RhV4S8 (space group P-1) by r2SCAN -> net spin moment 0.00 μ_B/atom
Ba21OSe6S8F12 (2-1-14) (space group P-31m) by r2SCAN (remark: on (2−1−14), next to Ba and O) -> final-state energy for H2 dissociation onto adjacent sites (r2SCAN) -0.57 eV
Cd9In14GeS32 (space group R3m), (01-15) surface by r2SCAN -> γ_surf 0.48 J/m²
Pd2ZnSi (space group P21) by r2SCAN -> formation enthalpy -0.55 eV/atom
Co3NiAlSi3 (space group Pm) by r2SCAN -> average volume per atom 11.8 Å3/atom
Co4Ru2OsGa5 (space group P4/mmm) by r2SCAN -> average volume per atom 12.4 Å3/atom
LiCu3Sn2O6 (space group C2/m) by r2SCAN -> formation enthalpy -1.39 eV/atom
Zr2TaWC4 (10-10) (space group P63/mmc) by r2SCAN -> γ_surf 2.35 J/m²
Ba3BiO5 (space group P21) by HSE06 -> theoretical Eg 1.30 eV
Sr3WO6 (space group R-3) by HSE06 -> theoretical Eg 4.75 eV
spinel MnRh2O4 (111) by RPBE -> RPBE ΔE_ads(*O) 0.95 eV, DFT-RPBE CO adsorption energy -2.15 eV, RPBE adsorption energy difference ΔE_O − ΔE_CO 3.11 eV
Hf8ON7 (space group Fm-3m) by r2SCAN -> net spin moment 0.00 μ_B/atom
HfOS (space group P213) by G0W0 from r2SCAN -> lowest direct r2SCAN+G0W0 bandgap 5.10 eV, difference between the direct and fundamental band gaps (G0W0 from r2SCAN) 0.74 eV
Ta3V4Sn3C5 (space group R3m), compare: mixture by LDA -> volume in the local-density approximation 12.69 Å3/atom, LDA formation energy -0.464 eV/atom, highest LDA on-site magnetic moment 0.00 μB
Mg4Rh6PtAs6 (space group Im-3m) by r2SCAN -> D_calc 8.42 g/cc, ΔE vs. competing phases 38 meV per atom, cohesive energy 4.33 eV/atom, electronic density of states at the Fermi level N(EF) 0.33 per eV per atom
GeNb3S6 (space group P63/mcm) by r2SCAN+rVV10 -> bulk modulus K 70 GPa
Be2GeSiP4 (space group I-4) by a search for surface states (r2SCAN) (remark: may differ on a face or cut of like energy) -> theoretical band gap narrowing due to unoccupied surface states 0.32 eV, theoretical extent of occupied surface states into the band gap 0.00 eV, theoretical portion of the bandgap spanned by surface states 0.32 eV
Ag14In7Ga6SbO28 (space group P-3) by r2SCANh -> formation enthalpy -1.24 eV/atom
K2HgCd2Te4 (space group Ibam), (001) surface by r2SCAN -> γ_surf 0.16 J/m²
Rb5Mo4AsO16 (space group P-1) by r2SCAN -> shear elastic modulus 12 GPa, modulus of elasticity in tension 31 GPa
K2SmP2S7 (space group C2) by r2SCAN+rVV10 -> average volume per atom 26.0 Å3/atom
Ac3Cu4Ge4 (space group Immm), (015) surface by r2SCAN -> γ_surf 1.06 J/m²
Cu2ZnSiSe2S2 (100) (space group C2), sites: 1 by RPA, on RPBE's structures -> ΔE_ads of CO at the RPA level -0.37 eV
Pt2FeAl (space group I4/mmm) by r2SCAN -> D_calc 13.78 g/cc, ΔE vs. competing phases 44 meV per atom, cohesive energy 5.58 eV/atom, electronic density of states at the Fermi level N(EF) 0.40 per eV per atom
HfTaSi (30-31) (space group P-62m) by r2SCAN -> γ_surf 2.46 J/m²
Sm2NiSiF2 (space group P63/mmc) by a learned potential, on slabs that it relaxed and DFT didn't -> area-weighted surface energy of the Wulff shape (MLIP-relaxed slabs, no DFT relaxation) 0.94 J/m², Wulff area fraction of the main facet family from slabs relaxed with a machine-learning potential but not with DFT 34 %, flatness of the equilibrium crystal shape from slabs relaxed with a machine-learning potential rather than DFT 1.64, Wulff shape elongation (MLIP-relaxed slabs, no DFT relaxation) 1, Wulff particle sphericity Ψ (surface slabs relaxed by a machine-learning force field, not DFT) 0.90
BaZrSn (space group P4/nmm) by r2SCAN+rVV10 -> bulk modulus K 34 GPa
Ca3MgCdO5 (space group I4mm) by r2SCAN -> D_calc 4.36 g/cc, ΔE vs. competing phases 73 meV per atom, cohesive energy 5.04 eV/atom
Ba3SrHf4O12 (space group I4/mmm) by r2SCAN -> average volume per atom 14.4 Å3/atom
wurtzite magnesium telluride (20-21) by r2SCAN+rVV10 (remark: perhaps lowered by a distortion) -> γ_surf 0.58 J/m²
Sc8Se3S4 (010) (space group C2/m) by r2SCAN -> γ_surf 0.62 J/m²
Ag8In3O6 (space group P-3) by r2SCAN -> net spin moment 0.00 μ_B/atom